r²SCAN+U predicts that KFeTeO$_{6}$ (No. 149) has an in-plane (ab) hole effective mass of 7.9 mₑ and a hole effective mass along [001] of 21 mₑ.
r²SCAN+rVV10 gives Na$_{2}$YNpTe$_{4}$ (No. 10) a m$_{h}$ at 8° to [100] of 0.53 mₑ, a hole effective mass along the b axis of 1.6 mₑ and a m$_{h}$ at 8° to the (001) plane normal of 3.9 mₑ.
r²SCAN+U predicts that LiHf$_{2}$VF$_{11}$ (No. 12) has a hole effective mass along the b axis of 39 mₑ.
DFT (r2SCAN) predicts that SrHfS$_{3}$ (No. 11) has a hole effective mass along a direction 5° from [101] of 0.87 mₑ, a hole effective mass along a direction 2° from [10$\bar{1}$] of 1.4 mₑ and a hole effective mass along the b axis of 1.9 mₑ.
DFT (r2SCAN) gives Y(CO3)(OH) (P212121) a hole effective mass along [100] of 1.3 mₑ, a hole effective mass along the b axis of 8.0 mₑ and a hole effective mass along [001] of 17 mₑ.
r²SCAN+rVV10 gives Sn2Se3S (Pmn21) a hole effective mass along [100] of 0.58 mₑ, a hole effective mass along [001] of 2.0 mₑ and a hole effective mass along the b axis of 3.1 mₑ.
r²SCAN+U predicts that CsFeF$_{4}$ (No. 129) has an in-plane (ab) hole effective mass of 4.1 mₑ.